Calculated properties

We ran r2SCAN+rVV10 on Cs2TlMgCl5 [Immm] and found that its calculated least direct gap with spin-orbit coupling is 4.30 eV.